beta-Si3N4, Mg replacing Si adjacent to a Si-on-N antisite (Mg_Si–Si_N), charge +3, on the N site with 3 Si at 1.73 to 1.74 Å, atom: N with 4 Si at 1.84 to 1.90 Å, 4.5 Å from the defect
functional: PBEsol ΔSCF on r2SCAN geometries
remark: such values missed their lab check
N 1s BE shift referenced to the same crystallographic site in the pristine host: 2.69 eV
N 1s BE shift referenced to the mean over N sites in the pristine host: 2.79 eV

Si3N4 on Si(001), N atom (bonded to 3 Si at 1.67 to 1.73 Å; 4.3 Å from the defect's centre; 3.7 Å into the amorphous Si3N4 from the other interface) at interstitial H (charge -1; 4.6 Å into the amorphous Si3N4 from the interface) in a stack
functional: r2SCAN ΔSCF on HSE06 geometries
remark: atoms' shifts narrowly missed their lab check; one small model of the interface
defect-induced shift in the N 1s binding energy of the same atom: -0.16 eV

SiO2 on polar-face Al0.25Ga0.75N, N atom (bonded to 1 Al at 1.80 Å and 3 Ga at 1.90 to 1.96 Å; 1.9 Å from the defect's centre; 1.6 Å into the Al0.25Ga0.75N from the interface at the metal face (0001) of Al0.25Ga0.75N) at a Ga dangling bond (backed by three N) (charge +1; 0.7 Å into the Al0.25Ga0.75N from the interface at the metal face (0001) of Al0.25Ga0.75N) in a stack
functional: r2SCAN ΔSCF on HSE06 geometries
remark: atoms' shifts narrowly missed their lab check; one small model of the interface
defect-induced shift in the N 1s binding energy of the same atom: 0.51 eV

pristine GaN (10-10) facet, N atom (in C4H13N2Si; bonded to 2 C and Si) of reacted SiH(NMe2)3 (split into C4H13N2Si (on Ga and N) and C2H6N (on Ga)), adsorbed at a surface density of 1.01 × 10¹⁴ per cm²
functional: r2SCAN ΔSCF on r2SCAN+rVV10 geometries
remark: not checked against measurements; other products may be lower
N 1s BE shift relative to N coordinated to 2 C and one Si in tris(dimethylamino)silane (TDMAS) vapor: -0.05 eV
initial-state contribution to the N 1s core-level shift relative to N bonded to 2 C and Si in gas-phase SiH(NMe2)3: 1.16 eV
screening part of the nitrogen 1s chemical shift, ref. N bound to 2 C and Si in gaseous 3DMAS: -1.21 eV

SiO2 on polar-face GaN, N atom (bonded to 1 Si at 1.89 Å and 3 Ga at 1.95 to 2.00 Å; bonded to the added Si; 1.3 Å into the GaN from the interface at the Ga face (0001) of GaN) at a Ga dangling bond (backed by three N) with Si in place of the Ga (charge 0; 0.6 Å into the GaN from the interface at the Ga face (0001) of GaN) in a stack
functional: r2SCAN ΔSCF on HSE06 geometries
remark: atoms' shifts narrowly missed their lab check; one small model of the interface
N 1s binding energy shift referenced to the average in the interior of defect-free GaN: -0.23 eV

uncovered (111) face of iridium, N atom (in C2CoNO3; bonded to O and Co, and to Ir of the surface) of reacted Co(CO)3(NO) (split into C2CoNO3 (on Ir) and CO (on Ir)), adsorbed at a surface density of 0.98 × 10¹⁴ per cm²
functional: r2SCAN ΔSCF on r2SCAN+rVV10 geometries
remark: not checked against measurements; other products may be lower
N 1s CLS with the bare substrate's work function added, vs. gaseous Co(CO)3(NO) (N site bonded to O and Co): -2.71 eV
initial-state part of the N 1s shift (relative to N bonded to O and Co in gaseous Co(CO)3(NO), after adding the adsorbate-free surface's work function): 0.44 eV
final-state (screening) part of the N 1s shift (relative to N bonded to O and Co in gaseous Co(CO)3(NO), after adding the adsorbate-free surface's work function): -3.15 eV

clean Ge(100)-p(2×2) with buckled dimers, N atom (in C6H18HfN3; bonded to 2 C and Hf) of the adsorbed product of the step Hf(NMe2)3* → Hf(NMe2)2* + NMe2* (earlier: Hf(NMe2)4 dissociates at its bond to NMe2), adsorbed at a surface density of 0.78 × 10¹⁴ per cm²
functional: HSE06 ΔSCF on r2SCAN+rVV10 geometries
remark: not checked against measurements; the product may have lower forms; less sure, as electrons probably drifted into a level that the hole pulls down
shift of the nitrogen 1s binding energy from that of nitrogen bonded to 2 C and one Hf in tetrakis(dimethylamino)hafnium vapour: 0.49 eV

Al2O3 film on the Al0.25Ga0.75N(0001) substrate, N atom (bonded to 1 Al at 1.89 Å and 3 Ga at 1.95 to 1.97 Å; 3.9 Å from the defect's centre; 6.1 Å into the Al0.25Ga0.75N from the interface at the N face (000-1) of Al0.25Ga0.75N) at interstitial H (charge -1; 4.8 Å into the Al0.25Ga0.75N from the interface at the N face (000-1) of Al0.25Ga0.75N) in a stack
functional: PBEsol ΔSCF on HSE06 geometries
remark: atoms' shifts narrowly missed their lab check; one small model of the interface; the glass has partly ordered
defect-induced shift in the N 1s binding energy of the same atom: -0.29 eV
N 1s binding-energy shift excluding final-state screening, vs. the same atom with no defect: -0.28 eV
contribution of final-state screening to the nitrogen 1s XPS shift compared with the same atom without the defect: -0.01 eV

cubic Sc2O3 (Ia-3), N on O's site next to Zr on Sc's site, charge 0, on the Sc site with 6 O at 2.08 to 2.16 Å, atom: N with 1 Zr at 2.02 Å and 3 Sc at 2.08 to 2.16 Å, part of the defect
functional: r2SCAN ΔSCF
remark: such values missed their lab check
ΔE_B(N 1s) relative to N_O (q = -1): 0.64 eV
initial-state component of the N 1s XPS chemical shift, referenced to nitrogen substituting for oxygen in the -1 charge state: 0.62 eV
final-state screening term in ΔE_B(N 1s) relative to N_O(q = -1): 0.02 eV

Si3N4 on polar-face GaN, N atom (bonded to 4 Si at 1.82 to 2.02 Å; 4.6 Å from the defect's centre; 5.5 Å into the amorphous Si3N4 from the interface at the N face (000-1) of GaN) at an N vacancy (charge +3; 5.1 Å into the amorphous Si3N4 from the interface at the Ga face (0001) of GaN) in a stack
functional: HSE06 ΔSCF
remark: atoms' shifts narrowly missed their lab check; one small model of the interface; includes a wider rearrangement of the stack; a lower structure may be missing; includes this model's interface dipole
N 1s binding energy shift referenced to the average in the interior of defect-free GaN: 2.12 eV

wurtzite AlN, Hf replacing Al adjacent to a vacancy on the Al sublattice (Hf_Al–V_Al), charge -2, atom: N with 2 Al at 1.80 Å and 1 Hf at 1.93 Å, 1.9 Å from the defect
functional: r2SCAN ΔSCF
remark: such values missed their lab check
ΔBE(N 1s) vs. defect-free bulk: -2.09 eV
N 1s BE shift due to initial-state effects, relative to the perfect lattice: -1.81 eV
core-hole screening component of the nitrogen 1s XPS chemical shift vs. the defect-free crystal: -0.28 eV

gaseous methylhydrazine (MeNHNH2), N atom (bonded to H, N and C), isolated molecule
functional: CCSD(T) with a fixed core hole on r2SCAN+rVV10 geometries
N 1s binding energy shift relative to N bonded to 3 H in gas-phase NH3: 0.18 eV

aminated m-HfO2(001) with 3.8 bridging NH2/nm² and 3.8 bridging OH/nm², N atom (bonded to 2 C and Hf; one of 3 alike) of intact adsorbed Hf(NMe2)4, adsorbed at a surface density of 0.95 × 10¹⁴ per cm²
functional: PBEsol ΔSCF on r2SCAN+rVV10 geometries
remark: not checked against measurements; the surface is metastable, as it has a lower form; at best metastable, as a reacted form is lower
shift of the nitrogen 1s binding energy from that of nitrogen bonded to 2 C and one Hf in tetrakis(dimethylamino)hafnium vapour: -1.06 eV

Mo(110) with one threefold-site O atom per two top-layer Mo atoms (2×1 periodicity), N atom (in C2H6N; bonded to 2 C, and to 2 Mo of the surface) of reacted Ta(NMe2)5 (split into C8H24N4Ta (on Mo and O) and C2H6N (on Mo)), adsorbed at a surface density of 0.89 × 10¹⁴ per cm²
functional: RPBE ΔSCF on r2SCAN+rVV10 geometries
remark: not checked against measurements; other products may be lower
core-level N 1s binding-energy shift (relative to N bonded to 2 C and Ta in gaseous Ta(NMe2)5, a mean over 5 such atoms, after adding the adsorbate-free surface's work function): 0.48 eV

uncovered (111) face of copper, N atom (bonded to H and 2 C, and to Cu of the surface) of intact adsorbed HNEt2, adsorbed at a surface density of 1.14 × 10¹⁴ per cm²
functional: PBEsol ΔSCF on r2SCAN+rVV10 geometries
remark: not checked against measurements
core-level N 1s binding-energy shift (relative to N bonded to H and 2 C in gaseous HNEt2, after adding the adsorbate-free surface's work function): -0.04 eV

Si4O5N2 on Si(001), N atom (bonded to 2 Si at 1.61 Å with an angle of 157°; 3.7 Å from the defect's centre; 1.7 Å into the amorphous Si4O5N2 from the interface) at an N vacancy (charge -1; 1.6 Å into the amorphous Si4O5N2 from the interface) in a stack
functional: r2SCAN ΔSCF on HSE06 geometries
remark: atoms' shifts narrowly missed their lab check; one small model of the interface
defect-induced shift in the N 1s binding energy of the same atom: -3.36 eV

monoclinic HfO2(001) between TaN(001) electrodes, N atom (bonded to 5 Ta at 2.06 to 2.21 Å; 2.4 Å from the defect's centre; 2.1 Å into the electrode from the electrode's outer plane) at interstitial O (3.4 Å into the electrode from the electrode's outer plane) in a stack
functional: LAK ΔSCF on r2SCAN geometries
remark: atoms' shifts narrowly missed their lab check; one small model of the interface; the stack has a lower, rebuilt form; includes a wider rearrangement of the stack
defect-induced shift in the N 1s binding energy of the same atom: -0.79 eV

c-BN, Mg replacing B adjacent to O replacing N (Mg_B–O_N), charge 0, atom: N with 3 B at 1.50 to 1.51 Å and 1 Mg at 1.82 Å, 1.8 Å from the defect
functional: PBEsol ΔSCF on r2SCAN geometries
remark: such values missed their lab check
ΔBE(N 1s) vs. defect-free bulk: -1.39 eV

α-cristobalite SiO2(101) surface with 4.9 F atoms per nm², N atom (bonded to 2 C and Sn; one of 3 alike) of intact adsorbed Sn(NMe2)4, adsorbed at a surface density of 0.61 × 10¹⁴ per cm²
functional: PBEsol ΔSCF on r2SCAN+rVV10 geometries
remark: not checked against measurements
N 1s core-level shift relative to N bonded to 2 C and Sn in gas-phase Sn(NMe2)4: 0.74 eV

pristine GaAs (110) facet, N atom (bonded to 2 C and Si, and to Ga of the surface) of intact adsorbed SiMe2(NMe2)2, adsorbed at a surface density of 0.74 × 10¹⁴ per cm²
functional: r2SCAN ΔSCF on r2SCAN+rVV10 geometries
remark: not checked against measurements
ΔBE(N 1s) relative to N bonded to 2 C and 1 Si in Me2Si(NMe2)2(g): 0.70 eV
initial-state N 1s binding-energy shift vs. N bound to 2 C and Si in gas-phase bis(dimethylamino)dimethylsilane: 2.76 eV
N 1s final-state shift referenced to N bonded to 2 C and Si in the free Me2Si(NMe2)2 molecule: -2.06 eV

bare C54-TiSi2(001), N atom (bonded to C and Ta) of intact adsorbed Ta(NtBu)(NEt2)3, coverage 0.64 per nm²
functional: r2SCAN ΔSCF on r2SCAN+rVV10 geometries
remark: not checked against measurements; the thin slab distorts; the surface is metastable, as it has a lower form; partly dissociated, with a bond stretched by over 18%; at best metastable, as a reacted form is lower; a bond of the surface opens
core-level N 1s binding-energy shift (relative to N bonded to C and Ta in gaseous Ta(NtBu)(NEt2)3, after adding the adsorbate-free surface's work function): -0.94 eV
initial-state part of the N 1s shift (relative to N bonded to C and Ta in gaseous Ta(NtBu)(NEt2)3, after adding the adsorbate-free surface's work function): 1.04 eV
final-state (screening) part of the N 1s shift (relative to N bonded to C and Ta in gaseous Ta(NtBu)(NEt2)3, after adding the adsorbate-free surface's work function): -1.98 eV

distorted form of the adsorbate-free c-TaN(100) surface, N atom (bonded to C and W, and to Ta of the surface) of intact adsorbed W(NtBu)2(NMe2)2, adsorbed at a surface density of 0.65 × 10¹⁴ per cm²
functional: r2SCAN ΔSCF on r2SCAN+rVV10 geometries
remark: not checked against measurements; the thin slab distorts; the surface is metastable, as it has a lower form; the slab is probably too thin, so it may be 0.4 eV off; at best metastable, as a reacted form is lower; a bond of the surface opens
core-level N 1s binding-energy shift (relative to N bonded to C and W in gaseous W(NtBu)2(NMe2)2, after adding the adsorbate-free surface's work function): -1.12 eV
initial-state part of the N 1s shift (relative to N bonded to C and W in gaseous W(NtBu)2(NMe2)2, after adding the adsorbate-free surface's work function): 0.98 eV
final-state (screening) part of the N 1s shift (relative to N bonded to C and W in gaseous W(NtBu)2(NMe2)2, after adding the adsorbate-free surface's work function): -2.10 eV

Si0.5Ge0.5(100), with OH on each dimer's Si and H on its Ge, on alternate sides of the row, N atom (in F2N; bonded to 2 F, and to Ge of the surface) of reacted NF3 (split into F2N (on Ge) and F (on Si)), coverage 0.82 per nm²
functional: HSE06 ΔSCF on r2SCAN+rVV10 geometries
remark: not checked against measurements; one random arrangement of the alloy; other products may be lower; less sure, as electrons probably drifted into a level that the hole pulls down
N 1s binding energy shift relative to N bonded to 3 F in gas-phase NF3: -7.92 eV

Si(100)-(2×1) with two H atoms per dimer, one at each end, N atom (in C9H17HfN2; bonded to 2 C and Hf; one of 2 alike) of the adsorbed product of the step Si-H* + HfCp(NMe2)3 → Si-Hf(C5H5)(NMe2)2* + HNMe2, adsorbed at a surface density of 0.85 × 10¹⁴ per cm²
functional: r2SCAN ΔSCF on r2SCAN+rVV10 geometries
remark: not checked against measurements; the product may have lower forms
core-level N 1s binding-energy shift relative to N bonded to 2 C and Hf in gaseous HfCp(NMe2)3, a mean over 3 such atoms: -0.12 eV
initial state contribution to the N 1s XPS shift relative to N bonded to 2 C and Hf in HfCp(NMe2)3 vapour, mean of 3 such atoms: 1.20 eV
screening contribution to the N 1s binding-energy shift relative to N bonded to 2 C and Hf in cyclopentadienyltris(dimethylamido)hafnium vapour, averaged over 3 such atoms: -1.32 eV

SiO2/Si3N4 stack, N atom (bonded to 1 B at 1.50 Å and 2 Si at 1.75 to 1.78 Å; bonded to the added B; 5.2 Å into the amorphous Si3N4 from the interface) at a Si dangling bond (backed by three N) with B in place of the Si (charge 0; 6.6 Å into the amorphous Si3N4 from the interface) in a stack
functional: HSE06 ΔSCF
remark: atoms' shifts narrowly missed their lab check; one small model of the interface
defect-induced shift in the N 1s binding energy of the same atom: 0.04 eV

bare, unpassivated (0001) surface of the α polymorph of Al2O3, N atom (in C6H18N3Zr; bonded to 2 C and Zr) of reacted ZrCp(NMe2)3 (split into C6H18N3Zr (on Al and O) and C5H5 (on Al)), adsorbed at a surface density of 0.73 × 10¹⁴ per cm²
functional: r2SCAN ΔSCF on r2SCAN+rVV10 geometries
remark: not checked against measurements; other products may be lower
N 1s BE shift relative to the average over 3 N atoms with 2 C and one Zr neighbor in free ZrCp(NMe2)3 molecules: 0.15 eV
initial-state part of the N 1s shift (relative to N bonded to 2 C and Zr in gaseous ZrCp(NMe2)3, a mean over 3 such atoms): 0.96 eV
final-state (screening) part of the N 1s shift (relative to N bonded to 2 C and Zr in gaseous ZrCp(NMe2)3, a mean over 3 such atoms): -0.81 eV

Al2O3 film on the GaN(0001) substrate, N atom (bonded to 4 Ga at 1.89 to 1.96 Å; 3.4 Å from the defect's centre; 1.6 Å into the GaN from the interface at the Ga face (0001) of GaN) at an N vacancy with added F (charge 0; 0.4 Å into the GaN from the interface at the Ga face (0001) of GaN) in a stack
functional: r2SCAN ΔSCF on HSE06 geometries
remark: atoms' shifts narrowly missed their lab check; one small model of the interface; the glass has partly ordered
N 1s binding energy shift referenced to the average in the interior of defect-free GaN: 0.21 eV

In2O3(111) (bixbyite, clean surface), N atom (bonded to 2 C and Hf, and to In of the surface; one of 2 alike) of intact adsorbed Hf(NMe2)4, adsorbed at a surface density of 0.56 × 10¹⁴ per cm²
functional: PBEsol ΔSCF on r2SCAN+rVV10 geometries
remark: not checked against measurements
shift of the nitrogen 1s binding energy from that of nitrogen bonded to 2 C and one Hf in tetrakis(dimethylamino)hafnium vapour: 0.72 eV

pristine TiN (100) facet, N atom (bonded to 2 H and C, and to Ti of the surface) of intact adsorbed MeNH2, adsorbed at a surface density of 0.86 × 10¹⁴ per cm²
functional: PBEsol ΔSCF on r2SCAN+rVV10 geometries
remark: not checked against measurements
core-level N 1s binding-energy shift (relative to N bonded to 2 H and C in gaseous MeNH2, after adding the adsorbate-free surface's work function): -1.42 eV

ZrO2(-111) (monoclinic, hydroxylated, bridging OH at 4.5 nm⁻²), N atom (bonded to 2 C, and to Zr of the surface) of intact adsorbed imidazole, adsorbed at a surface density of 0.75 × 10¹⁴ per cm²
functional: HSE06 ΔSCF on r2SCAN+rVV10 geometries
remark: not checked against measurements
core-level N 1s binding-energy shift (relative to N bonded to 2 C in gaseous imidazole): 0.05 eV

hydroxylated anatase TiO2(001), with 4.7 terminal OH per nm², N atom (in C9H24N3Ti; bonded to 2 C and Ti; one of 3 alike) of the adsorbed product of the step O-H* + Ti(NEtMe)4 → O-Ti(NEtMe)3* + HNEtMe, coverage 0.78 per nm²
functional: HSE06 ΔSCF on r2SCAN+rVV10 geometries
remark: not checked against measurements; the real surface's full reconstruction is left out; the product may have lower forms
core-level N 1s binding-energy shift (relative to N bonded to 2 C and Ti in gaseous Ti(NEtMe)4): 0.18 eV

ZrHfO4 (#7), N replacing O adjacent to Sr replacing Hf (N_O–Sr_Hf), polar orthorhombic phase, Hf and Zr in alternate (001) planes, charge +1, on the O site with 2 Hf at 2.04 to 2.13 Å and 1 Zr at 2.17 Å, atom: N with 2 O at 1.46 to 1.47 Å, 1 Zr at 2.20 Å, 1 Sr at 2.41 Å and 1 Hf at 2.54 Å, part of the defect
functional: PBEsol ΔSCF on r2SCAN geometries
remark: such values missed their lab check
ΔE_B(N 1s) relative to N_O (q = -1): 5.46 eV